{"formula": "BaCu2Al", "sg": "Pmmn", "case": "(010) surface, 10.4 Å film", "xc": "r2SCAN", "mean nearest-neighbour distance [Å]": 2.621, "film thickness measured between the outermost atomic centers [Å]": 9.040, "minimum atomic pair distance r_min [Å]": 2.415}
{"formula": "tetragonal BaY2O2", "sg": "I4/mmm", "case": "(100) surface, 7.9 Å film", "xc": "r2SCAN", "mean nearest-neighbour distance [Å]": 2.517, "film thickness measured between the outermost atomic centers [Å]": 5.774, "minimum atomic pair distance r_min [Å]": 2.153}
{"formula": "orthorhombic CsBF4", "sg": "Pnma", "case": "(010) surface, 8.7 Å film", "xc": "HSE06", "mean nearest-neighbour distance [Å]": 1.667, "film thickness measured between the outermost atomic centers [Å]": 8.068, "minimum atomic pair distance r_min [Å]": 1.384}
{"formula": "tetragonal TiRu2Pt2Al3", "sg": "P4mm", "case": "(110) surface, 10.9 Å film", "xc": "r2SCAN", "mean nearest-neighbour distance [Å]": 2.542, "film thickness measured between the outermost atomic centers [Å]": 8.984, "minimum atomic pair distance r_min [Å]": 2.389}
{"formula": "monoclinic LaBiO3", "sg": "P2_1/c", "case": "(010) surface, 9.5 Å film", "xc": "PBEsol", "mean nearest-neighbour distance [Å]": 2.253, "film thickness measured between the outermost atomic centers [Å]": 7.358, "minimum atomic pair distance r_min [Å]": 2.094}
{"formula": "trigonal Ba3MnSb2O6", "sg": "P-3m1", "case": "(10-10) surface, 15.0 Å film", "xc": "PBEsol", "mean nearest-neighbour distance [Å]": 2.184, "film thickness measured between the outermost atomic centers [Å]": 13.69, "minimum atomic pair distance r_min [Å]": 1.782}
{"formula": "tetragonal CsMgBi", "sg": "P4/nmm", "case": "(100) surface, 7.5 Å film", "xc": "PBEsol", "mean nearest-neighbour distance [Å]": 3.202, "film thickness measured between the outermost atomic centers [Å]": 5.576, "minimum atomic pair distance r_min [Å]": 2.838}
{"formula": "monoclinic W3S4Te2", "sg": "Cm", "case": "two-dimensional (2D) nanosheet, 2 layers", "xc": "r²SCAN+D3(BJ)", "mean nearest-neighbour distance [Å]": 2.472, "thickness t measured between outermost atomic centres [Å]": 10.21, "average interlayer spacing [Å]": 6.684}
{"formula": "hexagonal Ta2MoN3", "sg": "P-6m2", "case": "(11-20) surface, 4.4 Å film", "xc": "r2SCAN", "mean nearest-neighbour distance [Å]": 2.078, "film thickness measured between the outermost atomic centers [Å]": 2.769, "minimum atomic pair distance r_min [Å]": 2.025}
{"formula": "orthorhombic LuVO3", "sg": "Pnma", "case": "(100) surface, 8.3 Å film", "xc": "HSE06", "mean nearest-neighbour distance [Å]": 1.991, "film thickness measured between the outermost atomic centers [Å]": 7.294, "minimum atomic pair distance r_min [Å]": 1.863}
{"formula": "LaRuIn4", "sg": "Pmma", "case": "(001) surface, 14.8 Å film", "xc": "r2SCAN", "mean nearest-neighbour distance [Å]": 2.830, "film thickness measured between the outermost atomic centers [Å]": 12.78, "minimum atomic pair distance r_min [Å]": 2.615}
{"formula": "monoclinic La3Au4Sn2", "sg": "C2/m", "case": "(010) surface, 7.0 Å film", "xc": "r2SCAN", "mean nearest-neighbour distance [Å]": 2.902, "film thickness measured between the outermost atomic centers [Å]": 5.413, "minimum atomic pair distance r_min [Å]": 2.746}
{"formula": "Sr2MgS3", "sg": "P-3m1", "case": "(10-10) surface, 14.0 Å film", "xc": "HSE06", "mean nearest-neighbour distance [Å]": 2.689, "film thickness measured between the outermost atomic centers [Å]": 12.72, "minimum atomic pair distance r_min [Å]": 2.416}
{"formula": "Au3Cu2Ge", "sg": "P4/mmm", "case": "(110) surface, 6.6 Å film", "xc": "r2SCAN", "mean nearest-neighbour distance [Å]": 2.651, "film thickness measured between the outermost atomic centers [Å]": 4.891, "minimum atomic pair distance r_min [Å]": 2.579}
{"formula": "orthorhombic Ta3Nb2Fe", "sg": "Cmmm", "case": "(010) surface, 13.5 Å film", "xc": "r2SCAN", "mean nearest-neighbour distance [Å]": 2.720, "film thickness measured between the outermost atomic centers [Å]": 11.32, "minimum atomic pair distance r_min [Å]": 2.648}
{"formula": "hexagonal HfV6Ge6", "sg": "P6/mmm", "case": "(10-11) surface, 7.8 Å film", "xc": "r2SCAN", "mean nearest-neighbour distance [Å]": 2.528, "film thickness measured between the outermost atomic centers [Å]": 6.554, "minimum atomic pair distance r_min [Å]": 2.353}
{"formula": "orthorhombic CaAs2", "sg": "Pnma", "case": "(001) surface, 20.7 Å film", "xc": "r2SCAN", "mean nearest-neighbour distance [Å]": 2.683, "film thickness measured between the outermost atomic centers [Å]": 19.21, "minimum atomic pair distance r_min [Å]": 2.473}
{"formula": "tetragonal Cs2MgBr4", "sg": "I4/mmm", "case": "(100) surface, 13.4 Å film", "xc": "HSE06", "mean nearest-neighbour distance [Å]": 2.951, "film thickness measured between the outermost atomic centers [Å]": 11.20, "minimum atomic pair distance r_min [Å]": 2.597}
{"formula": "tetragonal Ti4MnRh3", "sg": "P4/mmm", "case": "(110) surface, 4.2 Å film", "xc": "r2SCAN", "mean nearest-neighbour distance [Å]": 2.474, "film thickness measured between the outermost atomic centers [Å]": 2.217, "minimum atomic pair distance r_min [Å]": 2.379}
{"formula": "hexagonal Ru4Pt", "sg": "P6_3/mmc", "case": "(10-10) surface, 9.4 Å film", "xc": "r2SCAN", "mean nearest-neighbour distance [Å]": 2.601, "film thickness measured between the outermost atomic centers [Å]": 7.573, "minimum atomic pair distance r_min [Å]": 2.543}
{"formula": "tetragonal Ti3Fe4Ga", "sg": "P4/mmm", "case": "(110) surface, 4.1 Å film", "xc": "PBEsol", "remark": "doubtful", "mean nearest-neighbour distance [Å]": 2.394, "film thickness measured between the outermost atomic centers [Å]": 3.001, "minimum atomic pair distance r_min [Å]": 2.368}
{"formula": "hexagonal Mg3La3Ir2Au", "sg": "P-62m", "case": "(10-10) surface, 6.5 Å film", "xc": "r2SCAN", "mean nearest-neighbour distance [Å]": 2.790, "film thickness measured between the outermost atomic centers [Å]": 5.541, "minimum atomic pair distance r_min [Å]": 2.719}
{"formula": "tetragonal Pt4Pd4Zn", "sg": "I4/mmm", "case": "(110) surface, 5.8 Å film", "xc": "r2SCAN", "mean nearest-neighbour distance [Å]": 2.673, "film thickness measured between the outermost atomic centers [Å]": 3.822, "minimum atomic pair distance r_min [Å]": 2.667}
{"formula": "rhombohedral Ga4AlN2As3", "sg": "R3m", "case": "(11-20) surface, 7.3 Å film", "xc": "PBEsol", "mean nearest-neighbour distance [Å]": 2.142, "film thickness measured between the outermost atomic centers [Å]": 7.010, "minimum atomic pair distance r_min [Å]": 1.840}